According to HSE06, the (110) surface plane of As1 In4 P3 (P-43m) (top layer In2P2, then In2AsP, from the bulk band edges) has an EA of 4.34 eV.
According to r2SCAN with HSE06 band edges, a F dopant on an O site in M-YTaO4 (site 8f at 0.16 0.29 0.66) has an unpaired-electron count n_unp at a net charge of +1 of 0.00, an unpaired-electron count n_unp at a net charge of 0 of 1 and an unpaired-electron count n_unp at a net charge of -1 of 0.00.
At the r2SCAN with HSE06 band edges level, an O dopant on a N site in N3 W1 Y1 (P2_1/m) (site 2e at 0.07 0.25 0.65) (remark: further charges may be stable) shows an emission bandwidth at 300 K for hole capture by a center of charge 0 of 0.47 eV.
At the r2SCAN level, the (10-10) surface of Sn2TaNbS4 (P-6m2) (ending in Nb over Sn2S4) shows a work function of 4.11 eV.